Calculated properties

Q: What does r2SCAN give for the V_O–B complex in tetragonal IrO$_2$ (P4$_2$/mnm, #136) (B next to 3 O, host Ir displaced off the lattice sites, including the vacancy's formation, B taken from α-rhombohedral B, removed O referred to the pure element) (remark: not checked against measurements)?
A: The solution energy without ZPE correction is 2.43 eV.

Q: What does optB86b-vdW on r2SCAN geometries give for K substituting for Ta (K$_\text{Ta}$) in trigonal Ta$_2$N (P$\bar{3}$1m, #162) (rich limits set by the pure elements or spontaneous vacancies, ignoring other compounds) (remark: not checked against measurements)?
A: The defect formation energy of dissolved K, Ta-rich chemical potentials, bulk K reference is 5.09 eV and the defect formation energy of dissolved K, N-rich chemical potentials, bulk K reference is 3.54 eV.

Q: What does PBEsol on r2SCAN geometries give for an Ni atom dissolved interstitially in amorphous As$_2$Se$_3$ (charge +3, Fermi level at mid-gap, mean over cells' lowest sites) (remark: not checked against measurements; a learned potential made the glass; charge or spin leaves the guest in some cells; the guest binds to a flaw of the glass in some cells)?
A: The formation energy in the Ni-rich limit (bulk Ni reference) is 1.49 eV and the solution energy (atomic Ni reference) is -3.97 eV.

Task: estimate the r2SCAN result for Sn substituting for Si (Sn$_\text{Si}$) in orthorhombic IrSi (Pnma, #62) (remark: not checked against measurements).
Answer: solution energy of Sn relative to bulk Sn and bulk Si 1.37 eV